Computed values

We ran Tersoff (force field) on ordered Si0.5Ge0.5 (Imm2, #44) and found that its shear modulus (Hill average) is 56.09 GPa, its Young's modulus (Hill average) is 138.3 GPa, its Poisson's ratio (Hill average) is 0.233, its Vickers hardness (empirical estimate) is 8.470 GPa, its longitudinal speed of sound in a polycrystal is 6.400 km/s and its transverse speed of sound in a polycrystal is 3.778 km/s.
We ran PBE on intermetallic GdPd3 (Pm-3m, #221) (remark: doubtful) and found that its density of states within about 0.2 eV of the Fermi level is 0.412 states/eV per atom and its spin polarisation near the Fermi level is 0.00 %.